compound & system & method & result \\
\hline
Σ3 (112) symmetric tilt grain boundary about the [1-10] axis in CsCl-type RuAl, with Sn substituting for Al & segregant areal density 1.15 nm^-2 & DFT (r2SCAN) & min. Sn-Ru interatomic distance, d_min 2.63 Å; min. Sn-Al interatomic distance, d_min 3.04 Å; QTAIM (Bader) atomic charge of the Sn solute 0.58 e; dilation normal to the GB plane relative to the clean GB 0.05 Å \\
Sn at a (10-11)[1-210] STGB in hcp Ru & on Ru sites, solute coverage 1.52 atoms/nm² & DFT (r2SCAN) & min. Sn-Ru interatomic distance, d_min 2.67 Å; QTAIM (Bader) atomic charge of the Sn solute 0.63 e; dilation normal to the GB plane relative to the clean GB 0.06 Å \\